Calculated properties

a PtSeTe/PtSTe heterobilayer was studied in HSE06 with r2SCAN's spin-orbit shift, where its calculated band gap of PtSTe equals 1.230 eV and its calculated band gap of PtSeTe equals 1.131 eV.
Within HSE06 with r2SCAN's spin-orbit shift, a phosphorene/PtSeTe heterobilayer is found to have a calculated band gap of PtSeTe of 1.131 eV and a calculated band gap of phosphorene of 1.554 eV.
Within HSE06 with r2SCAN's spin-orbit shift, a PtTeSe/W0.25Mo0.75Te2 heterobilayer is found to have a calculated band gap of W0.25Mo0.75Te2 of 1.328 eV and a calculated band gap of PtTeSe of 1.131 eV.
Within HSE06 with r2SCAN's spin-orbit shift, an antimonene/HfS2 heterobilayer (remark: unreliable, as it has next to no gap) is found to have a calculated band gap of HfS2 of 2.007 eV and a calculated band gap of antimonene of 1.466 eV.
Within HSE06 with r2SCAN's spin-orbit shift, a PtSSe/MgPSe3 heterobilayer is found to have a calculated band gap of MgPSe3 of 3.039 eV and a calculated band gap of PtSSe of 2.111 eV.
a ZrS3/Sb2Te2Se heterobilayer was studied in HSE06 with r2SCAN's spin-orbit shift, where its calculated band gap of Sb2Te2Se equals 0.762 eV and its calculated band gap of ZrS3 equals 2.013 eV.
Within HSE06 with r2SCAN's spin-orbit shift, an InSe/HfNI heterobilayer is found to have a calculated band gap of HfNI of 1.367 eV and a calculated band gap of InSe of 2.388 eV.
Within HSE06 with r2SCAN's spin-orbit shift, a CdPSe3/In2Se3-oct heterobilayer is found to have a calculated band gap of In2Se3-oct of 1.504 eV and a calculated band gap of CdPSe3 of 2.368 eV.
a W0.75Mo0.25Se2/PtSe2 heterobilayer was studied in HSE06 with r2SCAN's spin-orbit shift, where its calculated band gap of PtSe2 equals 1.741 eV and its calculated band gap of W0.75Mo0.25Se2 equals 1.741 eV.
Within HSE06 with r2SCAN's spin-orbit shift, a HfSeS/MoTeSe heterobilayer is found to have a calculated band gap of MoTeSe of 1.592 eV and a calculated band gap of HfSeS of 1.411 eV.
a W0.25Mo0.75Se2/MoSeTe heterobilayer was studied in HSE06 with r2SCAN's spin-orbit shift, where its calculated band gap of MoSeTe equals 1.592 eV and its calculated band gap of W0.25Mo0.75Se2 equals 1.776 eV.
Within HSE06 with r2SCAN's spin-orbit shift, a PtSSe/MoTe2 heterobilayer is found to have a calculated band gap of MoTe2 of 1.367 eV and a calculated band gap of PtSSe of 2.111 eV.
Within HSE06 with r2SCAN's spin-orbit shift, HfSe2 on PtS2 is found to have a calculated band gap of PtS2 of 2.621 eV and a calculated band gap of HfSe2 of 1.132 eV.
a Cu2WS4/PbFI heterobilayer was studied in HSE06 with r2SCAN's spin-orbit shift, where its calculated band gap of PbFI equals 2.774 eV and its calculated band gap of Cu2WS4 equals 2.485 eV.
Within HSE06 with r2SCAN's spin-orbit shift, a BiOI/SnSe2 heterobilayer is found to have a calculated band gap of SnSe2 of 1.452 eV and a calculated band gap of BiOI of 2.015 eV.
a WSTe/MoSSe heterobilayer was studied in HSE06 with r2SCAN's spin-orbit shift, where its calculated band gap of MoSSe equals 1.938 eV and its calculated band gap of WSTe equals 1.649 eV.